Computed values

SbP5 (P21/m) | DFT-r2SCAN | DOS at the Fermi level 0.10 per eV per atom
Mg2NiP (Amm2) | DFT-r2SCAN | DOS at the Fermi level 0.40 per eV per atom
Y6Cu2In (Immm) | DFT-r2SCAN | DOS at the Fermi level 0.75 per eV per atom
shandite Co3Sn2S2 | DFT-r2SCAN | DOS at the Fermi level 0.25 per eV per atom
Nb2MoPd (P4/mmm) | DFT-r2SCAN | DOS at the Fermi level 0.89 per eV per atom
La3Cu2Ge3 (Cmcm) | DFT-r2SCAN | DOS at the Fermi level 0.77 per eV per atom
Y5Al2Se2 (Cmce) | DFT-r2SCAN | DOS at the Fermi level 0.61 per eV per atom
Mg2RhZn6 (P42/mnm) | DFT-r2SCAN | DOS at the Fermi level 0.24 per eV per atom
NbV4Ni4P4 (I4/m) | DFT-r2SCAN | DOS at the Fermi level 0.53 per eV per atom
Cu2CdMnS4 (I-42m) | DFT-r2SCAN | DOS at the Fermi level 0.36 per eV per atom
Ca2Pd3As (R-3m) | DFT-r2SCAN | DOS at the Fermi level 0.40 per eV per atom
Ca4Au3Sn (R-3m) | DFT-r2SCAN | DOS at the Fermi level 0.35 per eV per atom
Zr2Co2Zn (P4/mbm) | DFT-r2SCAN | DOS at the Fermi level 0.58 per eV per atom
Hf2Fe3Ir (R-3m) | DFT-r2SCAN | DOS at the Fermi level 0.54 per eV per atom
Ta2MnPd9 (P4/mmm) | DFT-r2SCAN | DOS at the Fermi level 0.21 per eV per atom
Ag6TcF12 (R-3) | DFT-r2SCAN | DOS at the Fermi level 0.40 per eV per atom
Fe5Te4 (C2/m) | DFT-r2SCAN | DOS at the Fermi level 0.38 per eV per atom
Ba3Pd2Pt7 (R-3m) | DFT-r2SCAN | DOS at the Fermi level 0.51 per eV per atom
ordered Ba0.5Ca0.5PdIn (P-3m1) | DFT-r2SCAN | DOS at the Fermi level 0.64 per eV per atom
Zr4AsP2 (Cmcm) | DFT-r2SCAN | DOS at the Fermi level 0.58 per eV per atom
CeMg12 (I4/mmm) | DFT-r2SCAN | DOS at the Fermi level 0.40 per eV per atom
Pd2Zn3 (R-3m) | DFT-r2SCAN | DOS at the Fermi level 0.18 per eV per atom
Ni12GaB5 (Immm) | DFT-r2SCAN | DOS at the Fermi level 0.44 per eV per atom
Ca2AgGe3 (Fmmm) | DFT-r2SCAN | DOS at the Fermi level 0.17 per eV per atom